Within r2SCAN, titanium mononitride (TiN) (Fm-3m) (in compression along [111], other stresses relaxed) is found to have a length of the most stretched Ti–N bond at 20% compressive strain of 2.099 Å, a length of the most stretched Ti–N bond at 21% compressive strain of 2.104 Å and a length of the most stretched Ti–N bond at 22% compressive strain of 2.109 Å.